r²SCAN+rVV10 run on bare Mo(110), Mo(CO)6 adsorbed on a full inhibitor layer of 1-octanethiol (bound by OctSH → C8H17S* + ½ H2; 5.9 per nm²), 1.54 nm² cell (remark: not checked against measurements) finished: molecular adsorption energy (negative if bound) = -0.38 eV
rev-vdW-DF2//r²SCAN+rVV10 run on amorphous SiO2 with 4.1 OH per nm², bis(acetylacetonato)dicarbonylruthenium adsorbed on a full inhibitor layer of (dimethylamino)trimethylsilane (bound by SiMe3(NMe2) + H* → SiC3H9* + C2H7N; 2.8 per nm²), less one molecule per cell,, 1.45 nm² cell (remark: not checked against measurements; crowded by its periodic images; one patch of a glass that a learned potential made; the slab has a lower form) finished: molecular adsorption energy (negative if bound) = -0.63 eV
optB88-vdW//r²SCAN+rVV10 run on bare Ru(0001) slab, dichlorobis(cyclopentadienyl)hafnium adsorbed on a full inhibitor layer of acetylacetone (enol) (bound by Hacac → C5H7O2* + ½ H2; 2.5 per nm²), in-plane cell area 1.57 nm² (remark: not checked against measurements) finished: molecular adsorption energy (negative if bound) = -1.12 eV
ωB97M-V//r²SCAN+rVV10 run on amorphous Si3N4, surface groups: 4.3 NH2/nm² + 4.3 NH/nm², bis(cyclopentadienyl)ruthenium adsorbed, in-plane cell area 1.16 nm² (remark: not checked against measurements; one patch of a glass that a learned potential made; the slab has a lower form) finished: molecular adsorption energy (negative if bound) = -0.90 eV
optB88-vdW//r²SCAN+rVV10 run on bare W(110) slab, Mo(C6H6)2 adsorbed on a full inhibitor layer of acetylacetone (enol) (bound by Hacac → C5H7O2* + ½ H2; 2.7 per nm²), in-plane cell area 1.48 nm² (remark: not checked against measurements; a structure isn't fully relaxed) finished: molecular adsorption energy (negative if bound) = -0.76 eV
r²SCAN+rVV10 run on amorphous TiO2 film surface with an areal OH density of 4.1/nm², H2O adsorbed on a full inhibitor layer of ethanol (bound by EtOH + OH* → C2H5O* + H2O; 4.1 per nm²), in-plane cell area 1.46 nm² (remark: this method missed its lab check on layers' densities and losses; one patch of a glass that a learned potential made) finished: molecular adsorption energy (negative if bound) = -0.87 eV
optB88-vdW//r²SCAN+rVV10 run on bare Cu(111) slab, RuO4 adsorbed on a full inhibitor layer of acetic acid (bound by AcOH → C2H3O2* + ½ H2; 6.7 per nm²), less one molecule per cell,, in-plane cell area 1.48 nm² (remark: not checked against measurements; the inhibitors move aside, over an unknown barrier) finished: molecular adsorption energy (negative if bound) = -1.75 eV
optB88-vdW//r²SCAN+rVV10 run on amorphous Al2O3 film surface with an areal OH density of 7.2/nm², trimethylgallium adsorbed on a full inhibitor layer of (dimethylamino)trimethylsilane (bound by SiMe3(NMe2) + H* → SiC3H9* + C2H7N; 2.7 per nm²), less one molecule per cell,, in-plane cell area 1.11 nm² (remark: not checked against measurements; one patch of a glass that a learned potential made; the slab has a lower form) finished: molecular adsorption energy (negative if bound) = -1.33 eV
HSE06-D3(BJ)//r²SCAN+rVV10 run on amorphous HfO2 film surface with an areal OH density of 6.7/nm², (cyclopentadienyl)tris(dimethylamido)hafnium adsorbed on a full inhibitor layer of ethanol (bound by EtOH + OH* → C2H5O* + H2O; 5.9 per nm²), in-plane cell area 1.19 nm² (remark: not checked against measurements; one patch of a glass that a learned potential made) finished: molecular adsorption energy (negative if bound) = -0.85 eV
HSE06-D3(BJ)//r²SCAN+rVV10 run on hydroxylated monoclinic ZrO2(-111) with 4.5 bridging OH nm⁻², H2 adsorbed on a full inhibitor layer of 3-hexyne (bound by hexyne + H* → C6H11*; 3.0 per nm²), in-plane cell area 1.33 nm² (remark: r2SCAN+rVV10 missed its lab check on layers' densities and losses) finished: molecular adsorption energy (negative if bound) = -0.08 eV
r²SCAN+rVV10 run on wurtzite CoO(0001) with 5.7 bridging OH per nm² (a model of cobalt's native oxide), carrying the product of MoCl5 → MoCl4* + Cl*, H2 adsorbed, in-plane cell area 1.40 nm² (remark: not checked against measurements; the precursor's own reaction is doubtful) finished: molecular adsorption energy (negative if bound) = -0.16 eV
r²SCAN+rVV10 run on NiSi(010) without adsorbates, in the Pnma convention that takes b as the shortest axis, butanethiol adsorbed, in-plane cell area 1.13 nm² (remark: not checked against measurements; the slab has a lower form) finished: molecular adsorption energy (negative if bound) = -1.36 eV
optB88-vdW//r²SCAN+rVV10 run on clean TiN(100), (1-ethyl-1,4-cyclohexadiene)(ethylbenzene)ruthenium adsorbed on a full inhibitor layer of butylphosphonic acid (bound by BuPO3H2 → PC4H10O3* + ½ H2; 5.6 per nm²), in-plane cell area 1.78 nm² (remark: not checked against measurements; its electronic state is in doubt) finished: molecular adsorption energy (negative if bound) = -0.70 eV
r²SCAN+rVV10 run on Si(100)-2×1 fully covered by H–Si–Si–NH2 dimers with the same orientation along the row, aniline adsorbed, in-plane cell area 1.18 nm² (remark: not checked against measurements) finished: molecular adsorption energy (negative if bound) = -0.65 eV
rev-vdW-DF2//r²SCAN+rVV10 run on amorphous Ta2O5 with 4.7 OH per nm², tetrakis(tert-butoxo)hafnium adsorbed, 1.27 nm² cell (remark: not checked against measurements; crowded by its periodic images; one patch of a glass that a learned potential made; the slab has a lower form) finished: molecular adsorption energy (negative if bound) = -2.02 eV